Nb$_3$Ir$_2$B$_4$ [No. 71] | r2SCAN meta-GGA | volume: 11.4 Å³ per atom
MgIn3SiAs4P [C222], neutral Mg vacancy, Mg-rich | r2SCAN meta-GGA | defect formation energy: 3.41 eV